formula; method; remark; result
Ir3In deposited on ZrO2; r2SCAN with HSE06 band edges; "a learned potential made the glass; doubtful"; p-SBH 3.639 eV
InNb deposited on SiO2; r2SCAN with HSE06 band edges; "a learned potential made the glass; doubtful"; p-SBH 5.163 eV
crystalline Mo3Pb on amorphous HfO2 with 4.5 O/nm² between them; r2SCAN with HSE06 band edges; "a learned potential made the glass; doubtful"; p-SBH 3.606 eV
crystalline Ti3AlN4 on amorphous Al2O3 with 7 O/nm² between them; r2SCAN with HSE06 band edges; "a learned potential made the glass; doubtful"; p-SBH 2.76 eV
BexSr1−xO (x = 0.7) on a GaN substrate; r2SCAN with hybrid band edges; a learned potential made the glass; valence band discontinuity (hole barrier) 1.585 eV
W3In deposited on SiO2; r2SCAN with HSE06 band edges; "a learned potential made the glass; doubtful"; p-SBH 5.129 eV
Ca0.5Si0.5O1.29N0.14 on a 4H-SiC substrate; r2SCAN with hybrid band edges; a learned potential made the glass; valence band discontinuity (hole barrier) 2.078 eV
Y0.7Zr0.3O1.65 on a GaN substrate; r2SCAN with hybrid band edges; a learned potential made the glass; valence band discontinuity (hole barrier) 1.27 eV
largely disordered RhZr deposited on HfO2; r2SCAN with HSE06 band edges; "a learned potential made the glass; doubtful"; p-SBH 4.295 eV
Hf0.7B0.3O1.59N0.18 on a 4H-SiC substrate; r2SCAN with hybrid band edges; a learned potential made the glass; valence band discontinuity (hole barrier) 1.70 eV
Al0.8Ca0.2O0.85N0.37 on a 4H-SiC substrate; r2SCAN with hybrid band edges; a learned potential made the glass; valence band discontinuity (hole barrier) 1.251 eV
Ta0.6Ti0.4O1.67N0.42 on a GaN substrate; r2SCAN with hybrid band edges; a learned potential made the glass; valence band discontinuity (hole barrier) 0.261 eV